DFT results

Pb₃STeSe [C2/m], (100)-plane biaxial strain: +1.2% by r²SCAN -> CBM effective mass 0.16 m0
Mg₂CdSn₃O₆ [Cm], +2.25% shear deformation between [100] and [010] by HSE06+D3 -> CBM effective mass 0.29 m0
BeCd5Te6 [P3m1] by r²SCAN -> CBM effective mass 0.11 m0
Ga₂O₃ [Pnma], ε = +2.25% along [100], all other strain components zero by r2SCAN+D3(BJ) -> CBM effective mass 0.26 m0; vs lab value: unstrained Ga2O3 (β, C2/m): electron mass 0.28 m_e (single crystal, approximate)
Sc₄Ag₄Te₇Se [R3m] by LDA -> CBM effective mass 0.55 m0
Ga₄Al₂AsSb₅ [C2], (001)-plane biaxial strain: +0.5% by r²SCAN -> CBM effective mass 0.05 m0
C₁₇H₂₂B₁₀ [P1̄], at a pressure of 6 GPa by HSE06+D3(BJ) -> CBM effective mass 2.28 m0
Ni2CrTaO6 [R3] by AM05 (remark: doubtful) -> CBM effective mass 2.96 m0
HfTiO4 [P4/nmm], on the lattice of HfZrO4 by r²SCAN -> CBM effective mass 1.62 m0
BaCu₂TiS₄ [I222], at a pressure of 4.5 GPa by GGA-PBEsol (remark: doubtful: the gap is so narrow that the bands may be inverted) -> CBM effective mass 0.27 m0
C₂H₆O₆ [P2₁/c] by r2SCAN+D3(BJ) -> CBM effective mass 3.68 m0
RaAg₂SiS₄ [I222] by HSE06 -> CBM effective mass 0.27 m0
NaSr₄Ta₃O₁₂ [Im3̄m] by r2SCAN+rVV10 -> CBM effective mass 0.75 m0
Sn3Cl2Br4 [P-3m1] by rev-vdW-DF2 -> CBM effective mass 0.53 m0
ordered MgS₀.₂₅Se₀.₇₅ [Amm2], (001)-plane biaxial strain: +1.2% by vdW-DF-cx -> CBM effective mass 0.21 m0
LiSeAsS [Cm], (100)-plane biaxial strain: -1% by r²SCAN (remark: doubtful) -> CBM effective mass 0.11 m0
Sb2SeO6 [Ccce] by SCAN (remark: doubtful) -> CBM effective mass 0.60 m0
C₉H₅N [P1̄] by HSE06+D3(BJ) (remark: doubtful) -> CBM effective mass 1.95 m0
C₄Br₄S₃ [P1̄] by r2SCAN+D3(BJ) -> CBM effective mass 1.50 m0
ZnGa₃AsTe₄ [P1], using the ZnIn₃AsTe₄ cell parameters by r²SCAN -> CBM effective mass 0.11 m0
C₆H₃I₃ [P2₁2₁2₁] by r²SCAN -> CBM effective mass 1.41 m0
Al₆MoO₁₂ [R3̄] by r²SCAN (remark: doubtful) -> CBM effective mass 6.66 m0
Ag₃HfCl₇ [Cm] by GGA-PBEsol (remark: doubtful) -> CBM effective mass 0.60 m0
LaLuSc₂Se₆ [P3m1], ε = -4.5% along [11̄00], all other strain components zero by GGA-PBEsol (remark: doubtful) -> CBM effective mass 0.39 m0